{"compound": "rubidium cerium plutonium sulfide Rb₃CePu₂S₆", "space_group": "C2/m", "method": "r2SCAN+rVV10", "net magnetization [T]": 0.37}
{"compound": "intermetallic La₂Pd₃Zn₄Al", "space_group": "P4̄m2", "method": "r2SCAN", "average partial charge on lanthanum by Bader partitioning [e]": 1.56, "average partial charge on palladium by Bader partitioning [e]": -1.05, "average partial charge on zinc by Bader partitioning [e]": -0.20, "average partial charge on aluminum by Bader partitioning [e]": 0.84}
{"compound": "intermetallic UFe₄Al₈", "space_group": "I4/mmm", "method": "r2SCAN", "C11 [GPa]": 270, "C12 [GPa]": 42.5, "C13 [GPa]": 37.4, "C33 [GPa]": 281, "C44 [GPa]": 65.8, "C66 [GPa]": 78.9}
{"compound": "Cu2MnZrS4", "space_group": "I-42m", "method": "r2SCAN", "E(VB) − E(VB−1) in the spin channel of the valence-band maximum [eV]": 0.00}